Computed values

DFT-r2SCAN run on CaTiTeO6 (space group P312, trigonal) finished: 11 component of the elastic stiffness tensor in Voigt notation = 254 GPa, 12 component of the elastic stiffness tensor in Voigt notation = 123 GPa, 13 component of the elastic stiffness tensor in Voigt notation = 58.2 GPa, 33 component of the elastic stiffness tensor in Voigt notation = 119 GPa, 44 component of the elastic stiffness tensor in Voigt notation = 45.8 GPa, 15 component of the elastic stiffness tensor in Voigt notation = -15.0 GPa
HSE06 with spin–orbit coupling run on AgGe2As3 (space group Cc, monoclinic) finished: undoped Seebeck coefficient along the best-conducting direction at 300 K = 66 μV/K, undoped Seebeck coefficient along the best-conducting direction at 600 K = 59 μV/K, undoped Seebeck coefficient along the best-conducting direction at 900 K = 28 μV/K, zero-doping Seebeck coefficient at 300 K in the second most conductive principal direction = -18 μV/K, zero-doping Seebeck coefficient at 600 K in the second most conductive principal direction = -46 μV/K, zero-doping Seebeck coefficient at 900 K in the second most conductive principal direction = -60 μV/K
r2SCAN+rVV10 and r2SCAN run on indium telluride (In2Te3) (space group Cc, monoclinic) finished: 11 component of the elastic stiffness tensor in Voigt notation = 39.9 GPa, 12 component of the elastic stiffness tensor in Voigt notation = 16.4 GPa, 13 component of the elastic stiffness tensor in Voigt notation = 9.7 GPa, 22 component of the elastic stiffness tensor in Voigt notation = 42.6 GPa, 23 component of the elastic stiffness tensor in Voigt notation = 11.7 GPa, 33 component of the elastic stiffness tensor in Voigt notation = 62.0 GPa
r2SCAN with spin–orbit coupling run on Mg4B6O12S (space group I-43m, cubic), hole carriers finished: Seebeck coefficient (1e+18 cm⁻³ doping, 900 K) = 839 μV/K, Seebeck coefficient (1e+19 cm⁻³ doping, 900 K) = 640 μV/K, Seebeck coefficient (1e+20 cm⁻³ doping, 900 K) = 442 μV/K, Seebeck coefficient (1e+21 cm⁻³ doping, 900 K) = 246 μV/K
r2SCAN+U run on barium magnesium molybdenum oxide (Ba3MgMo2O9) (space group C2, monoclinic) finished: mean Ba on-site force constant = 114 N/m, mean Mg on-site force constant = 136 N/m, mean Mo on-site force constant = 505 N/m, mean O on-site force constant = 175 N/m
r2SCAN+U run on strontium manganese tantalum oxide (Sr3MnTa2O9) (space group P-3m1, trigonal) (remark: has imaginary modes) finished: phonon ω_min (imaginary modes negative) = -159 1/cm, maximum phonon frequency = 879 1/cm
DFT-r2SCAN run on Sc2(SeO3)3·3H2O (space group R3c, rhombohedral) finished: Raman shift of the strongest line = 863 1/cm, percent area of the most intense Raman band = 6, Raman scattering efficiency S of the strongest mode = 42 ×10⁻⁹ per cm per sr, differential Raman cross section per unit volume summed over all lines = 650 ×10⁻⁹ per cm per sr, directionally averaged high-frequency permittivity = 2.98
DFT-r2SCAN run on L10 MnPd (space group P4/mmm) finished: mean Mn on-site force constant = 116 N/m, mean Pd on-site force constant = 134 N/m
DFT-r2SCAN run on Sm2Be2GeO7 (space group P-421m) finished: maximum longitudinal piezoelectric stress coefficient = 0.25 C m⁻², effective d33 along the optimum direction = 1.5 pC/N, maximum piezoelectric strain constant in shear = 2.7 pC/N, magnitude of the hydrostatic piezoelectric coefficient dh = 0.0 pC/N, maximum g33 over all directions = 14.7 mV m/N, (k_t²)_max = 0.2 %
DFT-r2SCAN run on Tb2Pd2In (space group P4/mbm) finished: ΔSC (no 4f moments) = 0.028 meV, superconducting penetration depth λL (4f moments omitted) = 62 nm, superconducting ξ with 4f magnetism excluded = 2700 nm, electronic heat capacity coefficient renormalised by electron-phonon coupling = 8.1 mJ/(K² mol of formula units), spin-summed Fermi-level DOS = 0.49 per eV per atom, plasma frequency = 3.8 eV
r2SCAN+U run on calcium cobalt oxide (Ca5CoO6) (space group C2/m, monoclinic) finished: vibrational contribution to the free energy at 50 K = 54 meV atom⁻¹, vibrational contribution to the free energy at 100 K = 53 meV atom⁻¹, vibrational contribution to the free energy at 200 K = 44 meV atom⁻¹, vibrational contribution to the free energy at 298 K = 27 meV atom⁻¹, vibrational contribution to the free energy at 600 K = -66 meV atom⁻¹, vibrational contribution to the free energy at 1000 K = -245 meV atom⁻¹
DFT-r2SCAN run on 2H-CuScO2 (space group P63/mmc, hexagonal), inner-shell 2p electrons of Sc atoms, reference: scandium, in space group 194 finished: core-electron binding energy (CEBE) measured from the VB top = 399.74 eV, XPS chemical shift = 1.44 eV, initial-state contribution to the binding energy shift = -0.73 eV, final-state relaxation component of ΔBE = 2.17 eV
DFT-r2SCAN run on strontium yttrium rhodium oxide (Sr3YRhO6) (space group R-3c, rhombohedral), 600 K finished: lattice heat conductivity = 3.1 W/m-K, lattice thermal conductivity without isotope scattering = 3.1 W/m-K, lattice thermal conductivity at a grain size of 100 nm = 2.7 W/m-K, lattice thermal diffusivity αL = 1.1 mm²/s, volumetric heat capacity at constant volume = 2.77 MJ/(m³ K), specific-heat-weighted anharmonic phonon linewidth in percent of frequency = 3.7
r2SCAN with spin–orbit coupling run on Pd(SO4)2 (space group C2/m, monoclinic), electrons in the conduction band (remark: The undoped crystal's own electrons and holes change the coefficient by 10 μV/K or more up to 10¹⁸ per cm³ at 900 K, and the second set's often at heavier doping and lower temperature too. Those values hang on the gap, and on giving electrons and holes the same relaxation time. r2SCAN usually makes a gap too narrow. HSE06 gives these bands a gap of 2.83 eV) finished: highest power factor normalised by the relaxation time at 300 K = 6.5 ×10¹⁰ W/(m K² s), highest power factor normalised by the relaxation time at 600 K = 11 ×10¹⁰ W/(m K² s), highest power factor normalised by the relaxation time at 900 K = 11 ×10¹⁰ W/(m K² s)
r2SCAN+rVV10 run on zinc indium sulfide (Zn2In2S5) (space group P63mc, hexagonal), 300 K finished: a-axis lattice thermal conductivity of a single 100 nm grain = 3.0 W/m-K, intragrain lattice thermal conductivity along b for a grain size of 100 nm = 3.0 W/m-K, κL ∥ c (within one 100 nm grain) = 0.76 W/m-K
DFT-HSE06 run on SrCuSi4O10 (space group P4/ncc) finished: ε∞ = 2.57, n = 1.60, birefringence δ = 0.049, sub-bandgap reflectance = 0.053, electronic polarisability = 17.5 Å³ per formula unit [experimental value: refractive index = 1.63 (wesselsite, at 589 nm, in the basal plane)]